Ba1 Bi2 O6 (space group Fddd), (0 1 1) slab, O-terminated, with O and Bi beneath, from the bulk band edges by HSE06 → ionization energy 8.1 eV
Mg1 O6 Rh1 Sr2 (space group I4/m), (1 1 0) slab, Sr₂O₂-terminated, with O beneath, from the bulk band edges by r2SCAN → ionization energy 4.5 eV
hexagonal InGaO3 (space group P63/mmc), (10-11) surface, ending in half a plane of In over 2 O, from the bulk band edges by HSE06 → ionization energy 6.9 eV
barium tetragermanate (BaGe₄O₉) (space group P321), (10-10) slab, O-terminated, with GeO beneath, from the bulk band edges by r2SCAN → ionization energy 8.4 eV
LaVO4 (space group P21/c), (011) surface, ending in O over O and LaV, from the bulk band edges by r2SCAN → ionization energy 7.5 eV
C₁₃H₁₀CdFNO₅ (space group P-1), (-1 1 1) slab, terminated by O (out of C₂O₂), with CHO (out of C₂H₅O₂F), CH₄OF (out of C₂H₅O₂F), C₂O (out of C₂O₂) and 2 C beneath, from the bulk band edges by HSE06 → ionization energy 7.6 eV
stannous oxalate (SnC₂O₄) (space group C2/c), (2 0 -3) slab, O-terminated, with C beneath, from the bulk band edges by HSE06 → ionization energy 7.2 eV
cubic potassium hexafluoromanganate, (1 1 1) slab, K-terminated, with 3 F beneath, from the bulk band edges by r2SCAN+U → ionization energy 8.3 eV
cadmium(II) sulfide (CdS) (space group P6₃mc), (10-10) slab, CdS-terminated, with Cd₂S₂ beneath, from the bulk band edges by HSE06 → ionization energy 6.8 eV; vs experimental value: CdS (phase not stated): ionisation energy 7.26 eV (photothreshold)
skutterudite Co₂Ge₃S₃, (01-12) slab, terminated by a half layer of S, with Ge beneath, from the bulk band edges by r2SCAN → ionization energy 4.7 eV
In1 O8 Sc1 W2 (space group P-3m1), (10-12) slab, terminated by a half layer of O, with O beneath, from the bulk band edges by HSE06 → ionization energy 7.4 eV
Al5 C3 N1 (space group P6₃/mmc), (10-12) slab, terminated by a half layer of Al, with Al, a half layer of N, C, a half layer of Al and Al beneath, from the bulk band edges by HSE06 → ionization energy 4.2 eV
Ba2 O9 Sr1 Ti3 (space group Cmm2), (0 1 0) slab, terminated by a half layer of O, with BaTiO, 2 O and SrTiO beneath, from the bulk band edges by HSE06 → ionization energy 6.6 eV
Ag1 As1 Se2 (space group R-3m), (10-14) slab, Ag1 As1 Se2-terminated, with Ag1 As1 Se2 beneath, from the bulk band edges by HSE06 → ionization energy 4.5 eV
Te2Se (space group R3m), (11-20) surface, ending in Te2Se over Te2Se, from the bulk band edges by HSE06 → ionization energy 5.2 eV
double perovskite Cs₂NaBiF₆, (1 1 1) slab, terminated by a half layer of Na, with CsF₃ beneath, from the bulk band edges by HSE06 → ionization energy 6.0 eV
As3 Sb1 Se6 (space group P2₁/m), (1 0 -1) slab, Se-terminated, with Sb, Se and AsSe beneath, from the bulk band edges by HSE06 → ionization energy 5.2 eV
Hg3ZnS4 (space group P-43m), (110) surface, ending in HgZnS2 over S, from the bulk band edges by r2SCAN+rVV10 → ionization energy 5.9 eV
cubic germanium monotelluride, (1 1 0) slab, GeTe-terminated, with GeTe beneath, from the bulk band edges by HSE06 → ionization energy 4.3 eV
chalcopyrite ZnSnN2 (space group I-42d), (001) surface, ending in Zn (out of ZnSn) over 2 N, from the bulk band edges by r2SCAN → ionization energy 5.1 eV
Au1 Rb1 Se1 (space group Cmcm), (0 1 0) slab, Se-terminated, with Rb beneath, from the bulk band edges by HSE06 → ionization energy 4.8 eV
Sr3CaCu4O8 (space group Pmmm), (001) surface, ending in CuO over SrO, CuO, SrO, CuO and CaO, from the bulk band edges by r2SCAN → ionization energy 6.0 eV
Mg2RuH6 (space group Fm-3m), (331) surface, ending in 2 H (out of MgH3) over MgH (out of MgH3) and Ru, from the bulk band edges by r2SCAN → ionization energy 6.2 eV
nickel orthovanadate (Ni₃V₂O₈) (space group Cmce), (0 1 0) slab, terminated by a half layer of NiO₂, with NiVO₂ beneath, from the bulk band edges by HSE06 → ionization energy 7.3 eV
Ag2HgSiTe4 (space group I-42m), (112) surface, ending in 2 Te over Te, from the bulk band edges by r2SCAN+rVV10 → ionization energy 5.2 eV
I1 Se2 Tl5 (space group I4/mcm), (1 0 1) slab, terminated by a half layer of Tl, with Se beneath, from the bulk band edges by HSE06 → ionization energy 4.2 eV
Ga1 Ni2 Sb1 Ti2 (space group I-42d), (1 1 2) slab, GaSb-terminated, with 2 Ni beneath, from the bulk band edges by r2SCAN → ionization energy 5.0 eV
K2CrO4 (space group Pnma), (001) surface, ending in K over 2 O, from the bulk band edges by HSE06 → ionization energy 6.5 eV
Al1 Cu1 F6 K1 (space group Pnma), (0 0 1) slab, K-terminated, with 3 F beneath, from the bulk band edges by r2SCAN → ionization energy 6.0 eV
Ag2CdSiSe3S (space group Cm), (001) surface, ending in half a plane of Ag over 2 Se, from the bulk band edges by r2SCAN+rVV10 → ionization energy 5.0 eV
ZnCr2SnO6 (space group R3), (01-15) surface, ending in O over Zn, from the bulk band edges by r2SCAN+U → ionization energy 6.1 eV
Ga1 Mg1 O4 V1 (space group Imma), (1 0 1) slab, terminated by a half layer of O, with MgV₂ beneath, from the bulk band edges by r2SCAN+U → ionization energy 5.8 eV